Calculated properties

amorphous multicomponent oxide with In, Ga and Zn cations in a mole ratio of 1:4:1, O atom (of a hydroxyl; neighbours Ga at 2.01 Å (which has 5 O), Ga at 2.11 Å (6 O), In at 2.25 Å (5 O); H at 0.991 Å; 0.99 Å from the defect) at an O vacancy holding two H (charge +2; as one H on metal and a hydroxyl; the missing O was bonded to 3 Ga; nearest metals Ga at 1.8 Å, Ga at 2.4 Å, Ga at 2.8 Å, Ga at 2.9 Å and Ga at 3.1 Å) by HSE06 on r²SCAN geometries (remark: such values missed their lab check; a learned potential made the glass) → ¹⁷O NMR quadrupolar coupling parameter C_Q -3.93 MHz, electric field gradient asymmetry parameter 0.66